Q: What does RPBE//r2SCAN+rVV10 give for the etch step (*O)SiF3 + HCl(g) → *OH + SiClF3(g) (HCl breaking the last Si-O back bond; once the site has reacted with 2 HF) on (101) surface of α-cristobalite SiO2 with 4.9 fluorine atoms per square nanometer (1.63 nm² surface cell) (remark: r2SCAN+rVV10 missed its lab check on barriers)?
A: The Ea (from the adsorbed state) is 1.71 eV, the ΔETS vs. isolated reactants is 1.79 eV, the reverse barrier from the adsorbed products is 1.56 eV and the overall barrier height (greatest energy of any state above any preceding one, desorption steps included) is 1.79 eV.